Calculated properties

We ran r2SCAN+rVV10 on a (001)-oriented ferroelectric PbTiO<sub>3</sub> film (P4mm) sandwiched between short-circuited VN(001) electrodes (16 cation planes thick, ending in TiO2 below and PbO above, rock-salt VN strained to fit the film, abrupt single-domain model, polarized away from the top interface, at the interface that the polarization points toward) (remark: not checked against measurements; the electrode is strained by up to 5.3%) and found that its film–electrode spacing, measured from the outermost cations to the first electrode plane is 1.97 Å, its vertical buckling in the electrode's terminating layer at the interface is 0.23 Å, its Q<sub>Bader</sub>/A of the electrode's nearer half is -0.18 e/nm², its mean Bader charge on the outermost oxygen atoms of the film is -1.27 e and its Δz<sub>max</sub> of the film's O beyond its outermost cations is -0.14 Å.
When a shorted Hf<sub>0.5</sub>Zr<sub>0.5</sub>O<sub>2</sub> FeCAP (Pca21 phase, (001) orientation) with RuAl(110) on both sides (8 cation planes thick, ordered alloy, CsCl-type RuAl strained to fit the film, abrupt single-domain model, polarization counted from cubic fluorite, with 1/2 H added for each outermost cation at its top interface, polarized toward the top interface, at the interface that the polarization points away from) is calculated with r2SCAN+rVV10 (remark: not checked against measurements), the film–electrode spacing, measured from the outermost cations to the first electrode plane is 2.73 Å, the vertical buckling in the electrode's terminating layer at the interface is 0.28 Å, the Q<sub>Bader</sub>/A of the electrode's nearer half is 4.10 e/nm², the mean Bader charge on the outermost oxygen atoms of the film is -1.39 e and the Δz<sub>max</sub> of the film's O beyond its outermost cations is 1.58 Å.
When an orthorhombic (Pca2_1) ZrO<sub>2</sub>(111) ferroelectric capacitor with Ru(0001) electrodes at zero bias (6 cation planes thick, hcp Ru strained to fit the film, abrupt single-domain model, polarization counted from cubic fluorite, with 1/2 H added for each outermost cation at its top interface, polarized toward the top interface, at the interface that the polarization points away from) is calculated with r2SCAN+rVV10 (remark: not checked against measurements), the film–electrode spacing, measured from the outermost cations to the first electrode plane is 2.89 Å, the vertical buckling in the electrode's terminating layer at the interface is 0.15 Å, the Q<sub>Bader</sub>/A of the electrode's nearer half is 1.37 e/nm², the mean Bader charge on the outermost oxygen atoms of the film is -1.25 e and the Δz<sub>max</sub> of the film's O beyond its outermost cations is 0.98 Å.
When a zero-bias junction of w-Al<sub>0.67</sub>Sc<sub>0.33</sub>N(0001) with Ti-terminated TiN(111) on both sides (8 cation planes thick, ordered alloy with zigzag chains of the rarer cation, rock-salt TiN strained to fit the film, abrupt single-domain model, with Al in place of all the outermost cations at its top interface, polarized away from the top interface, at the interface that the polarization points toward) is calculated with r2SCAN+rVV10 (remark: not checked against measurements; the electrode is strained by up to 5.6%), the film–electrode spacing, measured from the outermost cations to the first electrode plane is 2.61 Å, the vertical buckling in the electrode's terminating layer at the interface is 0.21 Å, the Q<sub>Bader</sub>/A of the electrode's nearer half is -0.07 e/nm², the mean Bader charge on the outermost nitrogen atoms of the film is -2.23 e and the Δz<sub>max</sub> of the film's N beyond its outermost cations is -0.52 Å.